Computed values

| Formula | Symmetry | Method | Result |
|---|---|---|---|
| NbSe2 | P63/mmc | vdW-DF-cx | exfoliation energy (E_exf) 29.6 meV Å⁻²; monolayer ionization potential 5.64 eV; areal magnetization of an isolated monolayer 0 μB per nm²; calculated band gap increase from bulk to freestanding monolayer 0.00 eV; vacuum level difference across the freestanding monolayer 0.00 eV |
| Zr3Te4I4 | P3m1 | r2SCAN+D4 | exfoliation energy (E_exf) 13.0 meV Å⁻² |